r²SCAN ΔSCF on r²SCAN+rVV10 geometries run on clean Co(0001) surface, surface Co atom (bonded to 9 Co, and to Cl of the adsorbate; 0.1 Å above the adsorbate-free surface's top heavy atom; one of 5 alike) beside the adsorbed product of the step TiCl4 → TiCl3* + Cl*, areal coverage of 1.19 per square nanometer (remark: its lab check passed, but had no case like this; the product may have lower forms; about the mean of a spin-split line) finished: core-level Co 2p3/2 binding-energy shift (relative to the substrate's own line) = -0.14 eV, initial-state part of the Co 2p3/2 shift (relative to the substrate's own line) = -0.17 eV, final-state (screening) part of the Co 2p3/2 shift (relative to the substrate's own line) = 0.03 eV